DFT (PBEsol) run on SiO2 [P6222] finished: total energy with respect to the P6322 structure = 4.64 meV/atom